Calculated properties

| Formula | Symmetry | Case | Theory | Result |
|---|---|---|---|---|
| Sn2As2Se5 | P-3m1, No. 164 | - | r2SCAN+rVV10 | a-axis lattice constant 3.956 angstrom; lattice constant c 16.32 angstrom |
| CaYAu2Ga4 | Amm2 | Zr substituting for Ca, 1 in 4 | r2SCAN | a-axis lattice constant 6.614 angstrom; b-axis lattice constant 4.466 angstrom; lattice constant c 10.26 angstrom; ⟨dNN⟩ (dopant site, 17-fold coordination) 3.259 angstrom; lattice volume change on a per-atom basis -1.379 % |
| BiTaO4 | P-1 | Ni substituting for Bi (site 2 of 2), 25% Ni | HSE06 | a-axis lattice constant 5.527 angstrom; b-axis lattice constant 7.689 angstrom; lattice constant c 7.848 angstrom; ⟨dNN⟩ (dopant site, 7-fold coordination) 2.322 angstrom; lattice volume change on a per-atom basis -0.442 % |
| TeSe2 | - | sheet | r2SCAN | a-axis lattice constant 3.956 angstrom; height difference Δz between the highest and lowest atoms 3.303 angstrom |